Formula & Symmetry & Functional & Remark & Result \\
\hline
B2 C2 Ca1 & I4/mcm & r2SCAN & - & highest phonon frequency 1313 cm-1; mean phonon frequency 616 cm-1; Debye temperature of the mean phonon frequency 1182 K; widest phonon gap 35 cm-1; zero point energy 114.6 meV/atom; isochoric specific heat at 298 K 0.790 J/(g K) \\
Cl6 O1 S1 Zr1 & P2$_{1}$/c & r2SCAN+rVV10 & has imaginary modes & highest phonon frequency 1157 cm-1; highest longitudinal phonon frequency at gamma 1157 cm-1 \\
Ge1 Pd1 Sc1 & P$\bar{6}$2m & r2SCAN & - & highest phonon frequency 261 cm-1; mean phonon frequency 162 cm-1; Debye temperature of the mean phonon frequency 311 K; widest phonon gap 0 cm-1; zero point energy 30.2 meV/atom; isochoric specific heat at 298 K 0.315 J/(g K) \\
Ba1 Co2 Ge2 & I4/mmm & r2SCAN & - & highest phonon frequency 277 cm-1; mean phonon frequency 161 cm-1; Debye temperature of the mean phonon frequency 310 K; widest phonon gap 0 cm-1; zero point energy 30.0 meV/atom; isochoric specific heat at 298 K 0.293 J/(g K) \\
Fe1 O6 Sr2 U1 & P2$_{1}$/c & r2SCAN+U & - & highest phonon frequency 713 cm-1; mean phonon frequency 278 cm-1; Debye temperature of the mean phonon frequency 533 K; widest phonon gap 24 cm-1; zero point energy 51.6 meV/atom; isochoric specific heat at 298 K 0.371 J/(g K) \\
Cu3 S2 Se2 Ta1 & Cmm2 & r2SCAN & - & highest phonon frequency 415 cm-1; highest longitudinal phonon frequency at gamma 415 cm-1; mean phonon frequency 179 cm-1; Debye temperature of the mean phonon frequency 343 K; widest phonon gap 111 cm-1; zero point energy 33.3 meV/atom \\
antifluorite Li$_{2}$Se & Fm$\bar{3}$m & r2SCAN & - & highest phonon frequency 467 cm-1; highest longitudinal phonon frequency at gamma 389 cm-1; mean phonon frequency 252 cm-1; Debye temperature of the mean phonon frequency 484 K; widest phonon gap 82 cm-1; zero point energy 47.0 meV/atom \\
Fe1 Te2 Zr6 & P$\bar{6}$2m & r2SCAN & - & highest phonon frequency 248 cm-1; mean phonon frequency 148 cm-1; Debye temperature of the mean phonon frequency 283 K; widest phonon gap 0 cm-1; zero point energy 27.5 meV/atom; isochoric specific heat at 298 K 0.250 J/(g K) \\